DFT results

At the optB88-vdW level, Rh₄Zn₃Sn (I4/mmm) (remark: doubtful: it includes the strain energy of another functional's geometry) shows a formation energy of -0.36 eV/atom.
At the MACE-MPA-0 (machine-learned potential) level, SbAlAs₂ (P3m1) shows a formation energy of -0.06 eV/atom.
According to r²SCAN, LaEuAg₂Cu₂Ge₄ (C222) has a formation energy of -0.47 eV/atom.
According to OFR2, Ti₂Cr₂C₃ (C2/m) has a formation energy of -0.61 eV/atom.